Calculated properties

According to r2SCAN+rVV10, AsTeO4F in P4/n, No. 85 has a density of 4.78 g/cm³, an energy above competing phases of -11 meV/atom and a cohesive energy of 3.98 eV/atom.
According to r2SCAN, Sn4RbCs3 in P2_1/m, No. 11 has a density of 4.14 g/cm³ and a cohesive energy of 2.37 eV/atom.
According to r2SCAN+U, FeBaRaTeO6 in Cccm, No. 66 has a density of 7.56 g/cm³.
At the r2SCAN+rVV10 level, U3ScBi2Te3 in P6_3/mcm, No. 193 shows a density of 10.24 g/cm³, an energy above competing phases of 42 meV/atom, a cohesive energy of 4.71 eV/atom and a states at Fermi level of 0.41 per eV per atom.